First-principles data

| Compound | Space group | System | Method | Result |
|---|---|---|---|---|
| orthorhombic SnGe$_3$O$_8$ | Cmmm, orthorhombic | N substituting for O (NO) (site 1 of 3), 1 out of 16 | r2SCAN meta-GGA | a 6.344 angstrom; length of lattice vector b 6.428 angstrom; length of lattice vector c 5.955 angstrom; mean dopant–neighbour distance over the 3 closest atoms 1.965 angstrom; relative change in volume per atom 0.952 % |
| stillwellite-type lead borophosphate | - | - | r²SCAN-L | theoretical largest energy gap near the Fermi level 4.663 eV; theoretical highest occupied to lowest unoccupied eigenvalue gap 4.663 eV |
| monoclinic Co$_4$Ni$_3$Ag | P2/m, monoclinic | neutral Ni-site vacancy (VNi) (next to 8 Co and 4 Ni), supercell size: 32 atoms | r2SCAN meta-GGA | density of states N(E) averaged over approximately E$_F$ ± 0.4 eV 0.908 states/eV per atom; spin polarisation in the vicinity of the Fermi level -69.73 %; net spin magnetization integrated over the cell 38.15 μ_B; highest spin moment of any atom 2.074 μ_B |
| monoclinic CaTl$_2$Br$_4$ | C2/m, monoclinic | (001)-oriented surface, 15.8 Å thick layer | HSE06 hybrid DFT | electron affinity χ 2.31 eV |